HSE06 predicts that Heusler MgNi₂Sn has a calculated density of 7.58 g/cm3 and an energy relative to competing phases of -15 meV atom⁻¹.
r2SCAN predicts that In₈Mg₂Ni (space group P4/mmm, #123) has a total magnetic moment per atom of 0.00 μ_B/atom.
HSE06 gives Ac5Mg2AlSi2N10 (space group P21/m) a computed band gap of 1.72 eV.
r²SCAN+rVV10 gives the (110) face of AlAs₄Ga₆Te₄ (space group F4̄3m, #216) a surface energy per unit area of 0.54 J m⁻².
r²SCAN+rVV10 gives the (0001) face of cadmium hydroxychloride (Cd(OH)Cl) (space group P3̄m1, #164) an ionization energy (IE) calculated with a semilocal XC functional of 8.28 eV and a semi-local DFT electron affinity (EA) of 5.69 eV.
r²SCAN+U gives LiNiO₈P₂Ti (space group P2₁/m, #11) a computed lowest direct bandgap of 1.97 eV.
r2SCAN predicts that Hf₄N₃Sn₂ (space group P6̄m2, #187) has a bulk modulus of 149 GPa.
r2SCAN predicts that AlAs₂Cu₅Pd (space group R3m, #160) has a total magnetic moment per atom of 0.00 μ_B/atom.
r2SCAN gives As₄ClCs₂NaO₁₂Ta₂ (space group Fd3̄, #203) a computed band gap of 3.52 eV.
RPBE gives the (112̄1) face of AcPdTl (space group P6̄2m, #189) a RPBE ΔE_ads(*C) of 3.36 eV, a ΔE_CH₃* (RPBE) of 0.70 eV and a ΔE_C* − ΔE_CH₃* from RPBE of 2.65 eV.
r2SCAN predicts that ReAu5Bi3Sb9 (space group P-3) has a calculated density of 10.46 g/cm3, an energy relative to competing phases of 58 meV atom⁻¹, a crystal binding energy relative to isolated atoms of 3.01 eV/atom and a total density of states (TDOS) at EF of 0.41 per eV per atom.
r2SCAN gives CsN₃₆Si₁₈Ti₂W₇ (space group P6̄m2, #187) (remark: the magnetic order is undecided) a total magnetic moment per atom of 0.01 μ_B/atom.
PET-MAD predicts that the (110) face of Te₄Zr₅ (space group I4/m, #87) has an E_ads(N₂, molecular) (MLIP energies and geometries) of -0.77 eV.
r2SCAN gives O₆Ti₈Zr (space group P2/m, #10) a formation enthalpy of -2.28 eV/atom.
r²SCAN+rVV10 predicts that Mg₂S₄Sn (space group Cmmm, #65) has a calculated density of 3.48 g/cm3, an energy relative to competing phases of -4 meV atom⁻¹ and a crystal binding energy relative to isolated atoms of 3.95 eV/atom. As measured, Mg2S4Sn (orthorhombic, Pnma) has a density of 3.237 g/cm³ (single crystal, calculated from X-ray cell).
r²SCAN+rVV10 predicts that the (010) face of Ag₂CdO₄Si (space group Pc, #7) has an E_vac − E_VBM of 5.84 eV.
r2SCAN predicts that Sc2TiTa2Si4 (space group Pnma) has a mean energy for a set of vacant lattice sites of 2.65 eV.
r²SCAN+rVV10 gives NaBiS2 (space group Fd-3m) a calculated density of 5.26 g/cm3, an energy relative to competing phases of -96 meV atom⁻¹ and a crystal binding energy relative to isolated atoms of 3.34 eV/atom.
derived from a search for surface states (r²SCAN+rVV10) predicts that ordered Ga₀.₅Al₀.₅Sb (space group P4̄m2, #115) (remark: may differ on a face or cut of like energy) has a semilocal Eg(surface)/Eg(bulk) of 98 %.
HSEsol gives Ca7Ag16CdTe16 (space group P2/m) a computed band gap of 0.97 eV.
PBEsol gives GaIn₂Ni₂ (space group P3̄m1, #164) a shear modulus G of 59 GPa and a Young's modulus (Y) of 152 GPa.
r2SCAN gives LaPt4In (space group F-43m) a bulk modulus of 162 GPa.
HSE06 gives CsTe₂Y (space group P6₃/mmc, #194) a computed lowest direct bandgap of 2.79 eV and a computed band-gap energy (incl. SOC) of 1.69 eV.
r²SCAN+rVV10 predicts that CsHfNa₂O₄Tl (space group Ima2, #46) has a formation enthalpy of -2.11 eV/atom.